Simulation summary

Calculations on GaSb/In0.125Ga0.875As0.3125Sb0.6875 on In0.125Ga0.875As0.3125Sb0.6875(001) with HSE06+SOC yield an Ec(In0.125Ga0.875As0.3125Sb0.6875) - Ec(GaSb) of -0.381 eV, an Ev(GaSb) - Ev(In0.125Ga0.875As0.3125Sb0.6875) of 0.169 eV, a calculated bandgap of GaSb of 0.666 eV and a calculated bandgap of In0.125Ga0.875As0.3125Sb0.6875 of 0.453 eV.
With a dielectric-dependent hybrid+SOC, we obtain for the KTaO3/BaSn0.25Ti0.75O3 interface on Ba0.5Pb0.5Zr0.5Ti0.5O3(001) (remark: this method failed a lab check: barrier for electrons) an Ec(BaSn0.25Ti0.75O3) - Ec(KTaO3) of -0.227 eV.
With HSE06+SOC, we obtain for In0.125Al0.875N/Al0.75Ga0.25N on GaN(0001) an Ec(Al0.75Ga0.25N) - Ec(In0.125Al0.875N) of 0.246 eV, a calculated bandgap of In0.125Al0.875N of 4.34 eV and a calculated bandgap of Al0.75Ga0.25N of 4.54 eV.
Calculations on the β-Al0.25In0.25Ga1.5O3/β-Al0.5In0.5GaO3 interface on β-Al0.25In0.25Ga1.5O3(001) with a dielectric-dependent hybrid+SOC yield an Ec(β-Al0.5In0.5GaO3) - Ec(β-Al0.25In0.25Ga1.5O3) of -0.000641 eV, a calculated bandgap of β-Al0.25In0.25Ga1.5O3 of 4.93 eV and a calculated bandgap of β-Al0.5In0.5GaO3 of 4.76 eV.
Calculations on β-Al1.5In0.5O3/β-Al0.25In0.25Ga1.5O3 on β-Ga2O3(001) with a dielectric-dependent hybrid+SOC yield an Ec(β-Al0.25In0.25Ga1.5O3) - Ec(β-Al1.5In0.5O3) of -0.809 eV, a calculated bandgap of β-Al1.5In0.5O3 of 6.11 eV and a calculated bandgap of β-Al0.25In0.25Ga1.5O3 of 5.04 eV.
Calculations on β-In0.5Ga1.5O3/β-Al0.5In0.5GaO3 on β-Al0.5In0.5GaO3(010) with a dielectric-dependent hybrid+SOC yield an Ec(β-Al0.5In0.5GaO3) - Ec(β-In0.5Ga1.5O3) of 0.376 eV, a calculated bandgap of β-In0.5Ga1.5O3 of 4.44 eV and a calculated bandgap of β-Al0.5In0.5GaO3 of 4.68 eV.
Calculations on the ZnMgSe (Zn fraction 0.75)/Ge interface on Si0.125Ge0.875(110) with HSE06+SOC (remark: this method failed a lab check: barrier for electrons) yield an Ec(Ge) - Ec(Zn0.75Mg0.25Se) of -0.150 eV.
With HSE06+SOC, we obtain for Al0.125Ga0.875As0.75Sb0.25/Al0.125Ga0.875As0.5625Sb0.4375 on Al0.125Ga0.875As0.75Sb0.25(001) an Ec(Al0.125Ga0.875As0.5625Sb0.4375) - Ec(Al0.125Ga0.875As0.75Sb0.25) of 0.127 eV, an Ev(Al0.125Ga0.875As0.75Sb0.25) - Ev(Al0.125Ga0.875As0.5625Sb0.4375) of -0.200 eV, a calculated bandgap of Al0.125Ga0.875As0.75Sb0.25 of 1.02 eV and a calculated bandgap of Al0.125Ga0.875As0.5625Sb0.4375 of 0.952 eV.
With HSE06+SOC, we obtain for the InGaAs (In fraction 0.6875)/InAlAs (In fraction 0.375) interface on In0.5Al0.5As(001) an Ec(In0.375Al0.625As) - Ec(In0.6875Ga0.3125As) of 0.803 eV, an Ev(In0.6875Ga0.3125As) - Ev(In0.375Al0.625As) of 0.347 eV, a calculated bandgap of In0.6875Ga0.3125As of 0.479 eV and a calculated bandgap of In0.375Al0.625As of 1.63 eV.
Calculations on GaSb/Hg0.3125Mg0.6875Se on GaSb(110) with HSE06+SOC (remark: this method failed a lab check: barrier for electrons) yield an Ec(Hg0.3125Mg0.6875Se) - Ec(GaSb) of -0.492 eV.
Calculations on the SrTi0.75Ge0.25O3/KNbO3 interface on SrTiO3(001) with a dielectric-dependent hybrid+SOC (remark: this method failed a lab check: barrier for electrons) yield an Ec(KNbO3) - Ec(SrTi0.75Ge0.25O3) of -0.809 eV.
Calculations on the ZnCdSe (Zn fraction 0.125)/Hg0.625Zn0.0625Cd0.3125Se interface on Zn0.25Cd0.75Se(001) with HSE06+SOC yield an Ec(Hg0.625Zn0.0625Cd0.3125Se) - Ec(Zn0.125Cd0.875Se) of -0.777 eV, an Ev(Zn0.125Cd0.875Se) - Ev(Hg0.625Zn0.0625Cd0.3125Se) of -0.365 eV, a calculated bandgap of Zn0.125Cd0.875Se of 1.44 eV and a calculated bandgap of Hg0.625Zn0.0625Cd0.3125Se of 0.294 eV.
With HSE06+SOC, we obtain for the Hg0.1875Zn0.25Cd0.5625S/Ge interface on GaAs(110) (remark: this method failed a lab check: barrier for electrons) an Ec(Ge) - Ec(Hg0.1875Zn0.25Cd0.5625S) of 0.480 eV.
With HSE06+SOC, we obtain for the InGaAs (In fraction 0.4375)/InGaAs (In fraction 0.5625) interface on In0.375Al0.625As(001) an Ec(In0.5625Ga0.4375As) - Ec(In0.4375Ga0.5625As) of -0.0430 eV, an Ev(In0.4375Ga0.5625As) - Ev(In0.5625Ga0.4375As) of -0.0505 eV, a calculated bandgap of In0.4375Ga0.5625As of 0.719 eV and a calculated bandgap of In0.5625Ga0.4375As of 0.625 eV.
Calculations on the InAlN (In fraction 0.375)/AlGaN (Al fraction 0.125) interface on GaN(0001) with HSE06+SOC yield an Ec(Al0.125Ga0.875N) - Ec(In0.375Al0.625N) of 0.550 eV and a calculated bandgap of Al0.125Ga0.875N of 3.47 eV.
Calculations on SrSnO3/SrZrO3 on SrZrO3(001) with a dielectric-dependent hybrid+SOC (remark: this method failed a lab check: barrier for electrons) yield an Ec(SrZrO3) - Ec(SrSnO3) of 1.97 eV.
Calculations on the β-Al0.25In0.5Ga1.25O3/β-(Al0.125Ga0.875)2O3 interface on β-In0.25Ga1.75O3(010) with a dielectric-dependent hybrid+SOC yield an Ec(β-(Al0.125Ga0.875)2O3) - Ec(β-Al0.25In0.5Ga1.25O3) of 0.422 eV, a calculated bandgap of β-Al0.25In0.5Ga1.25O3 of 4.57 eV and a calculated bandgap of β-(Al0.125Ga0.875)2O3 of 5.05 eV.
Calculations on β-Al0.5Ga1.5O3/β-AlGaO3 on β-Al0.5Ga1.5O3(010) with a dielectric-dependent hybrid+SOC yield an Ec(β-AlGaO3) - Ec(β-Al0.5Ga1.5O3) of 0.616 eV, a calculated bandgap of β-Al0.5Ga1.5O3 of 5.58 eV and a calculated bandgap of β-AlGaO3 of 6.26 eV.
With HSE06+SOC, we obtain for InAs0.75Sb0.25/In0.9375Ga0.0625As on InAs(001) an Ec(In0.9375Ga0.0625As) - Ec(InAs0.75Sb0.25) of -0.0712 eV, an Ev(InAs0.75Sb0.25) - Ev(In0.9375Ga0.0625As) of 0.286 eV, a calculated bandgap of InAs0.75Sb0.25 of 0.0625 eV and a calculated bandgap of In0.9375Ga0.0625As of 0.277 eV.
Calculations on the PbSn0.25Ti0.75O3/PbZr0.25Ti0.75O3 interface on BiScO3(001) with a dielectric-dependent hybrid+SOC (remark: this method failed a lab check: barrier for electrons) yield an Ec(PbZr0.25Ti0.75O3) - Ec(PbSn0.25Ti0.75O3) of 0.0255 eV.
With HSE06+SOC, we obtain for Ge/ZnSe0.9375Te0.0625 on Ge(110) (remark: this method failed a lab check: barrier for electrons) an Ec(ZnSe0.9375Te0.0625) - Ec(Ge) of 0.0757 eV.
With HSE06+SOC, we obtain for InAs/In0.625Ga0.375As0.625P0.375 on InAs0.75P0.25(001) an Ec(In0.625Ga0.375As0.625P0.375) - Ec(InAs) of 0.233 eV, an Ev(InAs) - Ev(In0.625Ga0.375As0.625P0.375) of 0.0188 eV, a calculated bandgap of InAs of 0.308 eV and a calculated bandgap of In0.625Ga0.375As0.625P0.375 of 0.560 eV.
Calculations on the GaAsSb (Sb fraction 0.0625)/SiGe (Ge fraction 0.875) interface on Ge(110) with HSE06+SOC (remark: this method failed a lab check: barrier for electrons) yield an Ec(Si0.125Ge0.875) - Ec(GaAs0.9375Sb0.0625) of 0.00223 eV.
Calculations on the In0.4375Al0.5Ga0.0625As/AlGaAs (Al fraction 0.5) interface on GaAs(001) with HSE06+SOC yield an Ec(Al0.5Ga0.5As) - Ec(In0.4375Al0.5Ga0.0625As) of 0.264 eV, an Ev(In0.4375Al0.5Ga0.0625As) - Ev(Al0.5Ga0.5As) of 0.148 eV, a calculated bandgap of In0.4375Al0.5Ga0.0625As of 1.54 eV and a calculated bandgap of Al0.5Ga0.5As of 1.96 eV.